Computed values

## OZn, antimony-on-zinc substitution (SbZn), charge state +1, free-carrier scattering neglected, directionally averaged
r2SCAN + T-matrix and Boltzmann transport results
remark: this method missed its lab check on dopants that give free carriers; the defect's scattering is probably a little low
lattice thermal conductivity κL (300 K, 1e17 defects/cm³): 47.9 W/(m K)
kL (300 K, defect conc. 1e18 cm⁻³): 46.4 W/(m K)
phonon thermal conductivity at room temperature and a defect density of 1 × 10¹⁹ cm⁻³: 39.0 W/(m K)
lattice thermal conductivity at room temperature for a defect concentration of 1 × 10²⁰ cm⁻³: 22.1 W/(m K)
lattice part of the thermal conductivity at room temperature with 1 × 10²¹ defects per cm³: 6.68 W/(m K)

## beta-N4Si3 in P63/m, interstitial iron atom (Fe_i), charge state +1, 3 unpaired electrons, free-carrier scattering neglected, defect concentration 1 × 10²⁰ cm⁻³, directionally averaged
HSE06 (partly with r2SCAN force constants) + T-matrix and Boltzmann transport results
remark: the same calculation in r2SCAN missed its lab check on dopants that give free carriers; the defect's scattering is probably a little low; leaves out scattering by the defect's spin or reorientation; this method makes the pure crystal's conductivity far too high
lattice thermal conductivity κL at room temperature for a boundary mean free path of 20 nm: 23.7 W/(m K)
lattice thermal conductivity κL at room temperature for a boundary mean free path of 100 nm: 57.8 W/(m K)
lattice thermal conductivity κL at room temperature for a boundary mean free path of 1000 nm: 106 W/(m K)

## 4H-CSi, interstitial boron atom (B_i), polytype 4H, defect charge +3, excl. free-carrier scattering, directional avg.
HSE06 (partly with r2SCAN force constants) + T-matrix and Boltzmann transport results
remark: the same calculation in r2SCAN missed its lab check on dopants that give free carriers; the defect's scattering is probably a little low; from a small supercell, whose images affect the defect strongly
lattice thermal conductivity κL (300 K, 1e17 defects/cm³): 471 W/(m K)
kL (300 K, defect conc. 1e18 cm⁻³): 468 W/(m K)
phonon thermal conductivity at room temperature and a defect density of 1 × 10¹⁹ cm⁻³: 440 W/(m K)
lattice thermal conductivity at room temperature for a defect concentration of 1 × 10²⁰ cm⁻³: 339 W/(m K)
lattice part of the thermal conductivity at room temperature with 1 × 10²¹ defects per cm³: 201 W/(m K)

## AsGa, cobalt-on-gallium substitution (CoGa), charge state -1, 3 unpaired electrons, free-carrier scattering neglected, defect concentration 1 × 10²⁰ cm⁻³
PBEsol (partly with r2SCAN force constants) + T-matrix and Boltzmann transport results
remark: the same calculation in r2SCAN missed its lab check on dopants that give free carriers; the defect's scattering is probably a little low; leaves out scattering by the defect's spin or reorientation; the change in the bonds probably reaches beyond the atoms calculated
lattice thermal conductivity κL at room temperature for a boundary mean free path of 20 nm: 5.74 W/(m K)
lattice thermal conductivity κL at room temperature for a boundary mean free path of 100 nm: 12.2 W/(m K)
lattice thermal conductivity κL at room temperature for a boundary mean free path of 1000 nm: 22.7 W/(m K)

## AlAs, interstitial hydrogen atom (H_i), net charge -1 per defect, number density 1 x 10^20/cm^3, scattering by free charge carriers excluded
r2SCAN + T-matrix and Boltzmann transport results
remark: this method missed its lab check on dopants that give free carriers; the defect's scattering is probably a little low
phonon thermal conductivity at room temperature including only the defect's force-constant perturbation and not its mass: 44.5 W/(m K)

## zinc-blende AlP, carbon-on-aluminum substitution (CAl), net charge +1 per defect, number density 1 x 10^20/cm^3, scattering by free charge carriers excluded
r2SCAN + T-matrix and Boltzmann transport results
remark: this method missed its lab check on dopants that give free carriers; the defect's scattering is probably a little low
lattice thermal conductivity κL at room temperature for a boundary mean free path of 20 nm: 10.8 W/(m K)
lattice thermal conductivity κL at room temperature for a boundary mean free path of 100 nm: 22.6 W/(m K)
lattice thermal conductivity κL at room temperature for a boundary mean free path of 1000 nm: 42.4 W/(m K)

## β-Ga2O3 in C2/m, Cr on Ga's site, octahedral Ga site, neutral, 3 unpaired electrons, 1e20 defects/cm³, averaged over directions
r2SCAN + T-matrix and Boltzmann transport results
remark: this method missed its lab check; leaves out scattering by the defect's spin or reorientation
κL (300 K, defect mass perturbation only): 18.6 W/(m K)
lattice thermal conductivity κL at room temperature including only the force-constant perturbation of the defect: 18.4 W/(m K)

## alpha-Al2O3, interstitial phosphorus atom (P_i), net charge +3 per defect, number density 1 x 10^20/cm^3, scattering by free charge carriers excluded
r2SCAN + T-matrix and Boltzmann transport results
remark: this method missed its lab check on dopants that give free carriers; the defect's scattering is probably a little low
in-plane (⊥ c) lattice thermal conductivity at room temperature: 27.0 W/(m K)
lattice thermal conductivity along the c axis at room temperature: 28.2 W/(m K)

## c-BN, interstitial silicon atom (Si_i), uncharged
HSE06 (partly with r2SCAN force constants) + T-matrix and Boltzmann transport results
remark: the same calculation in r2SCAN missed its lab check; rough, as it's largely extrapolated to long waves; from a small supercell, whose images affect the defect strongly
lattice part of the thermal conductivity at room temperature with 1 × 10²¹ defects per cm³: 66.5 W/(m K)

## wurtzite AlN in P63mc, K on Al's site, charge -2, no free-carrier scattering, averaged over directions
r2SCAN + T-matrix and Boltzmann transport results
remark: this method missed its lab check on dopants that give free carriers; the defect's scattering is probably a little low
lattice thermal conductivity κL (300 K, 1e17 defects/cm³): 343 W/(m K)
kL (300 K, defect conc. 1e18 cm⁻³): 328 W/(m K)
phonon thermal conductivity at room temperature and a defect density of 1 × 10¹⁹ cm⁻³: 258 W/(m K)
lattice thermal conductivity at room temperature for a defect concentration of 1 × 10²⁰ cm⁻³: 123 W/(m K)
lattice part of the thermal conductivity at room temperature with 1 × 10²¹ defects per cm³: 38.5 W/(m K)

## GaP, zirconium-on-gallium substitution (ZrGa), net charge +1 per defect, number density 1 x 10^20/cm^3, scattering by free charge carriers excluded
HSE06 (partly with r2SCAN force constants) + T-matrix and Boltzmann transport results
remark: the same calculation in r2SCAN missed its lab check on dopants that give free carriers; the defect's scattering is probably a little low; from a small supercell, whose images affect the defect strongly
lattice thermal conductivity κL at room temperature for a boundary mean free path of 20 nm: 6.21 W/(m K)
lattice thermal conductivity κL at room temperature for a boundary mean free path of 100 nm: 12.8 W/(m K)
lattice thermal conductivity κL at room temperature for a boundary mean free path of 1000 nm: 23.6 W/(m K)

## AlSb in F-43m, C on Al's site, charge +1, no free-carrier scattering, 1e20 defects/cm³
HSE06 (partly with r2SCAN force constants) + T-matrix and Boltzmann transport results
remark: the same calculation in r2SCAN missed its lab check on dopants that give free carriers; the defect's scattering is probably a little low
lattice thermal conductivity κL at room temperature for a boundary mean free path of 20 nm: 4.32 W/(m K)
lattice thermal conductivity κL at room temperature for a boundary mean free path of 100 nm: 9.42 W/(m K)
lattice thermal conductivity κL at room temperature for a boundary mean free path of 1000 nm: 19.4 W/(m K)